formula, space group, system, theory, remark, result
"aqueous cleavage of the In-O bond of In(OH)2(H2O)-OZn(OH)(H2O)2 (a cluster model of an oxide of In, Ga, Zn or Sn, such as IGZO or ITO) by H3PO4", -, "extra explicit waters: 3, etchant: 1 M, path: new group binds to the metal first", PBE0-D3(BJ)/SMD//B3LYP-D4, "this method missed its lab check; includes the metal's uptake of water; the metal may hold too few waters; forms with a further bridge, which can be much lower, were left out", "Gibbs free energy of the reactant complex relative to the separated reactants at 25 °C -55.6 kJ/mol; G_rel of the 1st TS (forming In–O bond, 25 °C, zero at separated reactants) -32.4 kJ/mol; free-energy difference at 25 °C (first intermediate, with the bond intact and a non-water entering group attached to the metal, minus separated reactants) -72.3 kJ/mol; G(INT2) − G(separated reactants) at 25 °C (bond intact, new non-aqua ligand on the metal) -55.3 kJ/mol; TS3 free energy vs. free reactants (In-O bond rupture, 25 °C) -48.0 kJ/mol; relative free energy of the product complex (PC) at 25 °C, with the sum of the isolated reactants set to zero -60.7 kJ/mol"
clean Ru(0001) surface, -, "tetrakis(ethylmethylamido)hafnium adsorbed on a full inhibitor layer of pyridine (bound by pyridine → pyridine*; 2.5 per nm²), simulation cell cross-section 1.57 nm²", transition-state theory on optB88-vdW//r2SCAN+rVV10, "not checked against measurements; the inhibitors move aside, over an unknown barrier; with estimated vibrations", "lg(k_des/s⁻¹), molecular desorption, T = 150 °C 12.9"
surface-bound SiH3CH2CHCH2 on silicon-terminated NiSi2(111), -, -, rev-vdW-DF2, this method missed its lab check on binding energies, "harmonic ΔG_ads at 200 °C, 10 Pa 0.34 eV; harmonic ΔG_ads at 300 °C, 10 Pa 0.62 eV; harmonic ΔG_ads at 400 °C, 10 Pa 0.91 eV"
gaseous Ge2H6, -, name: digermane, ωB97M-V without VV10//ωB97X-D3(BJ), -, molecular dipole moment 0.00 D
gas-phase reaction NiCp2 + H2 → NiCpH + CpH, -, -, ωB97M-V//PBE0-D3(BJ), not checked against measurements; oxidative addition wasn't searched, "apparent enthalpy barrier of the single step at 298 K, relative to infinitely separated reactants 162.5 kJ/mol; one-step Gibbs activation energy at 298 K and 1 bar with respect to the free reactants 190 kJ/mol; one-step Gibbs activation energy at 500 K and 1 bar with respect to the free reactants 210 kJ/mol; one-step Gibbs activation energy at 700 K and 1 bar with respect to the free reactants 231 kJ/mol"
a-InGaZnO4 at a low density of 5.53 g/cm³, -, "In atom (bonded to 6 O; 3.96 Å from the defect) at interstitial H (charge -1; as H on metal; nearest metals Zn at 1.7 Å, In at 1.9 Å, Zn at 2.9 Å, In at 2.9 Å and In at 3.4 Å)", r²SCAN, "not checked against measurements; a learned potential made the glass; usually not the lowest form at this charge; without the cell's charged background, about 0.2 eV higher per unit of positive charge; with the core hole its sign may differ", initial-state ΔBE(In 1s) vs. the In mean in the defect-free film -0.63 eV; initial-state ΔBE(In 1s) vs. the same atom without the defect -0.27 eV
NiSi, Pnma, Si vacancy, r²SCAN, this method missed its lab check on diffusion in compounds, effective formation energy at 300 °C and exact stoichiometry 1.39 eV
"(Ca, Hf)-codoped w-Al0.75Sc0.25N with Ca on 4.17% and Hf on 4.17% of cation sites", -, "fully relaxed, single Al32Sc12Hf2Ca2N48 SQS", HSE, -, "ε11^S (static, ⊥ c) 9.31; static k value along c at fixed strain 12.76"
gas-phase reaction TiCp2HMe → TiCp2 + CH4, -, -, transition-state theory on r2SCAN-D4//PBE0-D3(BJ), not checked against measurements; the products need a change of spin, log10[k∞(200 °C)/s⁻¹] 5.2; log10[k∞(300 °C)/s⁻¹] 6.5; log10[k∞(400 °C)/s⁻¹] 7.5
amorphous In-Ga-Zn oxide (In:Ga:Zn = 1:3:2), -, "In atom (bonded to 4 O and 1 H; to 5 O without the defect; 2.07 Å from the defect) at an O vacancy holding one H (charge +1; as H on metal; the missing O was bonded to 1 In, 1 Ga and 1 Zn; nearest metals Zn at 1.8 Å, In at 2.2 Å, Ga at 2.7 Å, Zn at 3.3 Å and Zn at 3.7 Å)", r²SCAN, "such values missed their lab check, which had only other elements; a learned potential made the glass; the sign means little, as η is near 1", QCC C_Q for In-115 -272 MHz; asymmetry parameter η of the electric field gradient tensor 0.99
the gas-phase reaction ScCl3(thf) → ScCl3 + THF, -, thf: tetrahydrofuran, a collision-limit estimate on ωB97M-V//PBE0-D3(BJ), not checked against measurements, "log10(k∞,max/s⁻¹) at 200 °C 0.3; log10(k∞,max/s⁻¹) at 300 °C 3.4; log10(k∞,max/s⁻¹) at 400 °C 5.6"
clean Si(001)-2×1 terminated by a monolayer of Ge, -, "reaction Ga (adatom) + Ge (top layer) → Ga (top layer) + Ge (adatom) (an adatom's exchange into the top layer), periodic surface cell, 2.36 nm²", HSE06-D3(BJ)//r2SCAN+rVV10, not checked against measurements, energy barrier 0.99 eV; energy barrier of the reverse step 0.60 eV
the gas-phase dissociative ionization e⁻ + BFCl2 → BCl2 + F⁺ + 2 e⁻, -, -, CCSD(T)//ωB97X-D3(BJ), not checked against measurements, reaction threshold energy from thermochemistry at 0 K 24.42 eV
epitaxial Al0.25Ga0.75N on GaN(0001) with no misfit strain relaxation, -, N atom (bonded to 1 H at 1.01 Å and 3 Ga at 1.95 Å; bonded to the added H; 3.7 Å into the Al0.25Ga0.75N from the interface at the Ga face (0001) of GaN) at interstitial H (charge +1; 2.7 Å into the Al0.25Ga0.75N from the interface at the Ga face (0001) of GaN) in a stack, PBEsol ΔSCF on HSE06 geometries, atoms' shifts narrowly missed their lab check; one small model of the interface; the alloy is an ordered stand-in, "N 1s core-level shift relative to the same atom in the defect-free structure 1.12 eV; N 1s core-level shift in the initial-state approximation, with respect to the same atom in the absence of the defect 0.84 eV; N 1s ΔBE, final-state part (with defect minus without, same atom) 0.28 eV"
"AlMe2Cl adsorbed on bare Si0.5Ge0.5(100), with buckled dimers (p(2×2))", -, "coverage 0.82 per nm², intact", r2SCAN+rVV10, "one random arrangement of the alloy; at best metastable, as a reacted form is lower in r2SCAN+rVV10", shortest Al(adsorbate)-Ge(surface) bond length 2.54 Å; shortest Cl(adsorbate)-Si(surface) bond length 2.23 Å; largest-magnitude change in Al-Cl bond length on adsorption (signed) 0.339 Å; largest-magnitude change in Al-C bond length on adsorption (signed) 0.020 Å
gaseous LaCp2(SiMe3), -, -, PBE0-D3(BJ), -, "shortest La-C distance, centre to ligand 2.740 Å; maximum La-C distance between the central atom and its ligands 2.804 Å; coordination bond length La-Si, central atom to ligand 3.045 Å; IAO charge on the central La 0.95 e; QTAIM charge on the central La 1.73 e"
reaction Al(N(CH3)2)3* → Al(N(CH3)2)2* + N(CH3)2* on Al-terminated Al3Ti(110), -, -, rev-vdW-DF2, "the saddle has no imaginary mode on a rigid slab; the barrier may be too low, as DFT didn't follow the whole path", "dTS(Al-N), breaking bond 3.37 Å; zero-point vibrational energy correction to the forward reaction barrier -0.03 eV"
CHCHCO* on Cu(111), -, -, rev-vdW-DF2, -, shortest adsorbate-to-substrate C–Cu bond distance 2.00 Å; maximum C–H bond distance in the adsorbate 1.11 Å; longest intra-adsorbate C-C bond length 1.47 Å; C-O bond length of the adsorbed species 1.21 Å
Al(N(CH3)2)2(Me-amd) adsorbed on Al-terminated RuAl(100), -, "Me-amd: N,N'-dimethylacetamidinate", rev-vdW-DF2, this method missed its lab check, "adsorption energy ΔE_ads (exothermic negative) -2.89 eV; formation energy relative to Al(s), CH4(g), NH3(g) and H2(g) 3.82 eV"
clean (100) surface of silicon with p(2×2) ordering of buckled dimers, -, "C atom (in C4H10N; bonded to 2 H, N and C; one of 2 alike) of reacted SiH3(NEt2) (split into SiH3 (on Si) and C4H10N (on Si)), at a coverage of 0.85/nm²", PBEsol ΔSCF on r2SCAN+rVV10 geometries, not checked against measurements; other products may be lower, "core-level C 1s binding-energy shift (relative to C bonded to 2 H, N and C in gaseous SiH3(NEt2)) -0.91 eV"
amorphous SiO2 with 4.1 OH per nm², -, "reaction [C2H3O2]* + Mo(cht)(CO)3 → [C2H3O2]Mo(cht)(CO)2* + CO (Mo(cht)(CO)3 = tricarbonyl(cycloheptatriene)molybdenum) at a full inhibitor layer of acetic acid (bound by AcOH + OH* → C2H3O2* + H2O; 3.4 per nm²), less one molecule per cell,, 1.45 nm² cell, gas at 10 Pa", transition-state theory on r2SCAN+rVV10, not checked against measurements; an unconfirmed saddle; one patch of a glass that a learned potential made; the slab has a lower form; with estimated vibrations, "log10 of net reaction events per site per second at 150 °C, disregarding competing reactions -11.8; log10 of net reaction events per site per second at 250 °C, disregarding competing reactions -9.8; log10 of net reaction events per site per second at 350 °C, disregarding competing reactions -8.3"
Ir(111) with its terrace covered by 1.0 F per nm², -, "etch step *IrF5 + *F → IrF6(g) (the Ir is an adatom, and takes F from the terrace), 1.02 nm^2 surface supercell", rev-vdW-DF2//r2SCAN+rVV10, not checked against measurements, energy change to the adsorbed product in its lowest-energy binding mode found 0.56 eV
sublimation Cu2(C7H12N3)2(s) → Cu2(C7H12N3)2(g) (C7H12N3 has SMILES C1CN=C2[N-]CCCN2C1), -, "crystal of discrete molecules packed in P21/c, 2 f.u. in the primitive cell", r2SCAN+rVV10//rev-vdW-DF2, the same calculation in rev-vdW-DF2 missed its lab check on differences between like compounds, vibrationless sublimation energy Δ_subE at 0 K 187.8 kJ/mol; latent heat of sublimation at 298 K 185.5 kJ/mol
gaseous PCl2Br, -, name: bromodichlorophosphine, binary-encounter-Bethe (BEB) theory on Hartree-Fock orbitals with an ωB97M-V threshold, not checked against measurements, total electron impact ionisation cross-section at 12 eV 0.320 Å²; total electron impact ionisation cross-section at 15 eV 1.81 Å²; total electron impact ionisation cross-section at 20 eV 5.02 Å²; total electron impact ionisation cross-section at 30 eV 9.20 Å²; total electron impact ionisation cross-section at 50 eV 12.4 Å²; total electron impact ionisation cross-section at 70 eV 12.8 Å²
amorphous Ta2O5 with 4.7 OH per nm², -, "reaction O-H* + Hf(NMe2)4 → O-Hf(NMe2)3* + HNMe2 (Hf(NMe2)4 = tetrakis(dimethylamido)hafnium) at a full inhibitor layer of trimethoxy(propyl)silane (bound by Si(nPr)(OMe)3 + H* → SiC5H13O2* + CH4O; 1.6 per nm²), less one molecule per cell,, 1.27 nm² cell, gas at 10 Pa", transition-state theory on HSE06-D3(BJ)//r2SCAN+rVV10, not checked against measurements; a higher saddle may lie on the way; an unconfirmed saddle; one patch of a glass that a learned potential made; the slab has a lower form; with estimated vibrations, log10 of the back-reaction rate constant in s⁻¹ at 250 °C -0.7; log10 of the reaction probability per surface collision at 250 °C -0.3
reaction BC* → B* + C* on Al/Co-terminated CoAl(110), -, -, rev-vdW-DF2, not checked against measurements, ΔE_rxn (species adsorbed separately) -0.58 eV
cation-deficient wurtzite ZnO with 4.17% of cation sites vacant to compensate Al on 8.33% of cation sites, -, "fully relaxed, single Zn42Al4O48 SQS", r2SCAN+rVV10, this method missed its lab check, "ε∞,⊥ 4.04; ε∞ (E ∥ c) 4.11"
"slab model of the cubic ZrO2 (111) surface (Fm-3m, free-standing, 5 cation layers)", -, "in-plane lattice relaxed, with areas as cut, bare, held to its symmetry", r2SCAN+rVV10, not checked against measurements; keeps its phase only while its symmetry is held; the k-mesh can miss a band edge, "EA (bulk band edge, mean of both faces) 3.37 eV"
amidinate ligand transfer to the Al/Ir-terminated IrAl(110) surface (AlH2(Me-amd)* → AlH2* + Me-amd*), -, "Me-amd: N,N'-dimethylacetamidinate", harmonic transition-state theory on RPBE//rev-vdW-DF2, "the barrier may be far too high, as the path may not begin at the reactant's lowest pose; DFT didn't follow the whole path", log10 of the reaction probability per gas-surface collision at 300 °C -2.4
"OH/H2O-terminated GaN(0001) (3:1 ratio, all surface Ga atoms capped)", -, "band of the bend of OH bonded to Ga (mixed with the wag of OH2 bonded to Ga; the higher in wavenumber of 2 such; 7 modes per cell), supercell cross-section 1.0 nm²", GGA-PBEsol, not checked against measurements; the slab has an unscreened polarization field, IR intensity per cell with the field normal to the surface 87 km/mol
interstitial In in a-SiN:H with 20 at.% H, -, averaged over cells with only the lowest-energy site of each counted, r²SCAN, not checked against measurements; the glass is a bond-switching model; the guest binds to a flaw of the glass in some cells, (3+/+) defect level above the top of the valence band 0.27 eV; (+/0) defect level above the top of the valence band 2.64 eV
fluorite-type CoSi2, Fm-3m, Mo on Co's site, GGA-PBEsol, not checked against measurements, "V_rel 9.7 Å^3; minimum dE_f/dε over defect orientations for biaxial tensile strain in the (001) plane -284 meV/%; maximum dE_f/dε over defect orientations for biaxial tensile strain in the (001) plane 5 meV/%; rate of change of the formation energy with uniaxial-stress tensile strain along [100], lowest value over orientations -88 meV/%; rate of change of the formation energy with uniaxial-stress tensile strain along [100], highest value over orientations 91 meV/%"